compound	space group	theory	result
Hf$_{7}$B$_{6}$CN$_{2}$	Cmmm	r²SCAN	closest B–B contact distance 1.82 angstrom; closest Hf–N contact distance 2.17 angstrom; closest Hf–C contact distance 2.21 angstrom; closest Hf–B contact distance 2.46 angstrom
Ti$_{2}$NbIr	P4$_{2}$/mmc	r²SCAN	closest Nb–Nb contact distance 2.51 angstrom; closest Ti–Ti contact distance 2.53 angstrom; closest Ti–Ir contact distance 2.81 angstrom